Computed values

* alpha-arsenic selenide, Si dopant on a Se site, 4e Wyckoff site, 2 As neighbours, mean distance 2.43 Å: r2SCAN+rVV10 with HSE06 band edges (remark: a charge may not be stable) E(1-/2-) - E_VBM 1.15 eV, E_CBM - E(1-/2-) 0.85 eV
* V4P3 [Cmcm]: optB88-vdW//rev-vdW-DF2 (remark: not checked against measurements) formation enthalpy (from solid V and black phosphorus) -0.8 eV/atom
* amorphous phase of In-Ga-Zn-O with 3:1:2 cation stoichiometry, O atom (bonded to 2 In, 1 Ga and 1 Zn at 1.90 to 2.22 Å), defect-free quenched configuration #1: r2SCAN with semicore states (remark: such values missed their lab check; a learned potential made the glass) electric quadrupole coupling constant C_Q of the O-17 nucleus 1.82 MHz
* adsorbate-free Ir(111), N atom (bonded to H, and to 3 Ir of the surface) of intact adsorbed NH, adsorbate coverage of 0.98 per nm²: RPBE ΔSCF on r2SCAN+rVV10 geometries EB(N 1s) (EF = 0, calibrated to one experimental line) 398.15 eV
* H_i defect in amorphous In-Zn oxide, cation ratio In:Zn = 5:1: HSE06 (relaxed in HSE06) (remark: a learned potential made the glass; not checked against measurements; the RPA puts such levels lower in energy; some of its traps are shallow in r2SCAN, and may ionise in a larger cell) spread (1σ) of the +1/-1 defect transition level over sites 0.22 eV, spread (1σ) of the +1/-1 defect transition level over sites, once any downhill hop has occurred in each charge state 0.21 eV
* titanium boride Ti3B4 [Immm]: RPBE//rev-vdW-DF2 (remark: not checked against measurements) temperature-dependent free energy of formation evaluated at 200 °C in the harmonic approximation -0.904 eV/atom, temperature-dependent free energy of formation evaluated at 300 °C in the harmonic approximation -0.899 eV/atom, temperature-dependent free energy of formation evaluated at 400 °C in the harmonic approximation -0.895 eV/atom
* silicon [Fd-3m], positive (interstitial-type) Frank partial with an B interstitial, Burgers vector 1/3⟨111⟩, line along ⟨110⟩, fault plane (111), core structure: 5/7 ring, with every atom fourfold, one defect per 15.4 Å of line: r²SCAN (remark: this method missed its lab check) segregation energy to the dislocation with EF at VBM + 0.16 eV, sign chosen so that positive means attraction 1.91 eV, segregation energy to the dislocation with EF at VBM + 0.42 eV, sign chosen so that positive means attraction 2.31 eV
* conversion of ZnF* + H* to Zn* + HF* over the rhodium (111) surface: optB88-vdW//rev-vdW-DF2 (remark: this method puts whole depositions too far uphill) reaction energy at infinite separation of the adsorbed species 0.78 eV
* the aqueous cleavage of the Si-O bond of Si(OSiH3)2F-OSiH3 (a cluster model of SiO2) by HF2⁻, 3 further explicit waters, etchant at 1 mol/L, associative path: ωB97M-V/SMD//B3LYP-D4 (remark: this method missed its lab check; B3LYP-D4 and ωB97M-V disagree, so the saddle may be misplaced) in vacuo electronic energy contribution to the free energy of activation at 25 °C -47.7 kJ mol⁻¹, continuum solvation term of the activation Gibbs energy ΔG‡ at 25 °C 19.3 kJ mol⁻¹, zero-point energy contribution to the Gibbs free energy of activation at 25 °C 9.2 kJ mol⁻¹, thermal enthalpy contribution to the Gibbs free energy of activation at 25 °C -4.4 kJ mol⁻¹, entropy term (-TΔS) of the free energy barrier at 25 °C 68.1 kJ mol⁻¹
* gas-phase dissociation ZnEt2(AsH3)⁻ → ZnEt(AsH3) + C2H5⁻: ωB97M-V//ωB97X-D3(BJ) (remark: not checked against measurements; the ion is at best metastable) dissociation energy D_0 2.82 eV
* NiAl [Pm-3m], Ge migration by the vacancy mechanism, on Ni's site, paired with a vacancy of Ni: optB86b-vdW on r2SCAN geometries (remark: not checked against measurements) solute–vacancy binding energy (positive = attractive) 0.12 eV
* an adlayer of atomic C on Sc/Si-terminated ScSi(010) (axes c < a < b), 1.16 nm² cell: rev-vdW-DF2 (remark: not checked against measurements; lies above a mixture of thinner and denser layers in rev-vdW-DF2) ΔEf per adsorbate at 3.4 nm^-2 vs. CH4(g) and H2(g), mean 2.19 eV, ΔEf per adsorbate at 5.2 nm^-2 vs. CH4(g) and H2(g), mean 2.18 eV
* tungsten [Im-3m], arsenic on a tungsten site at a coherent twin boundary (CTB) on (112): r²SCAN (remark: not checked against measurements) ΔE_seg (site adjacent to the fault plane, nearest position, negative = segregation favored) -0.188 eV, E_seg at the most stable site near the fault, negative for binding -0.624 eV
* amorphous In-Zn-O with In:Zn = 1:1, Zn atom (bonded to 4 O; 3.50 Å from the defect) at an O vacancy (charge 0; the missing O was bonded to 4 In; nearest metals In at 1.9 Å, In at 2.1 Å, In at 2.2 Å, In at 2.4 Å and Zn at 3.5 Å): HSE06 on r2SCAN geometries (remark: such values missed their lab check; a learned potential made the glass; it may ionize in a larger cell) ⁶⁷Zn NQCC (C_Q) 25.5 MHz
* gaseous TaMe5⁻, doublet, anion of: pentamethyltantalum: ωB97X-D3(BJ) Hirshfeld partial charge on tantalum 0.52 e, least positive Hirshfeld charge on one methyl ligand -0.34 e, most positive sum of stockholder (Hirshfeld) atomic charges over one methyl ligand -0.25 e, Hirshfeld atomic spin population of tantalum 0.80, Hirshfeld spin population per methyl ligand (minimum value) 0.03, highest Hirshfeld spin population on one methyl ligand 0.05
* gaseous As2, name: diarsenic: r2SCAN-D4//ωB97X-D3(BJ) adiabatic ionisation energy 9.55 eV
* the gas-phase dissociative ionization e⁻ + CH2tBu → CH3C(CH)(CH3)2 + H⁺ + 2 e⁻, parent molecule: neopentyl radical: r2SCAN-D4//ωB97X-D3(BJ) (remark: not checked against measurements; a ground state's spin is unsure) thermodynamic threshold energy at 0 K 18.09 eV
* β-silicon nitride [P6_3/m], C dopant on a N site paired with a C dopant on a Si site, charge 0, Cs symmetry, local vibrational mode: the 2nd highest of 3, mainly a stretch of N-C, in a phonon gap: HSE06 at r2SCAN's lattice (remark: its lab check passed, but had no case like this; may lie within the host's longitudinal optical band) wave number within the harmonic approximation 798 cm^-1
* α-aluminum oxide, Fe dopant on an Al site, charge +2, spin 3/2, about C3 symmetry, nucleus: Fe with 6 O at 1.80 to 1.91 Å, part of the defect and with the most spin: HSE (remark: transition-metal guests' couplings missed their lab check; the orbital term is left out, and may be large) isotropic ⁵⁷Fe hyperfine coupling constant A_iso -14.2 MHz, iron-57 axial hyperfine constant (A∥ − A_iso)/2 0.04 MHz
* alpha-pentatantalum trisilicide [I4/mcm]: rev-vdW-DF2 harmonic formation enthalpy at 298 K -0.581 eV/atom
* interstitial hydrogen near the interface between amorphous ZrO2 and the underlying amorphous SiO2, d = 4.6 Å from interface 1 into a-ZrO2, bonding: 1 O (q = +1), 3 Zr (q = -1), EF = VBM of a-ZrO2, reference: molecular H2: r²SCAN (remark: one site in one model; not checked against measurements) formation energy for a defect charge of +1 -2.92 eV
* In + Ba system (two neutral atoms in free space), lowest potential curve found, separated-atom asymptote set to zero: scalar-relativistic MP2 (remark: not checked against measurements) energy relative to the separated atoms at R = 1.6 Å 32.13 eV, energy relative to the separated atoms at R = 1.8 Å 16.34 eV, energy relative to the separated atoms at R = 2 Å 8.332 eV, energy relative to the separated atoms at R = 2.2 Å 4.216 eV, energy relative to the separated atoms at R = 2.4 Å 1.903 eV, energy relative to the separated atoms at R = 2.6 Å 0.605 eV
* HCl-adsorbed rutile TiO2(110) (surface density 7.8 HCl nm⁻², no preadsorbed species), removal of one surface atom as H2O(g), 1.15 nm² slab cell: HSE06//r2SCAN+rVV10 (remark: not checked against measurements; a rebuilt layer, which a real surface needn't reach; an upper bound; sensitive to the slab's thickness) energy required for removal at the least strongly held site found, any ligands being taken from the surface 0.58 eV
* amorphous In-Zn-O with In:Zn = 1:3, H atom (neighbours Zn at 1.61 Å (which has 3 O), Zn at 1.66 Å (3 O); nearest O at 2.66 and 2.69 Å) at an O vacancy holding one H (charge +1; as H on metal; the missing O was bonded to 1 In and 3 Zn; nearest metals Zn at 1.7 Å, In at 2.1 Å, Zn at 2.2 Å, Zn at 2.5 Å and Zn at 3.1 Å): r²SCAN (remark: such values missed their lab check, which had only other elements; a learned potential made the glass) quadrupolar coupling C_Q(²H) 0.090 MHz, ηQ 0.09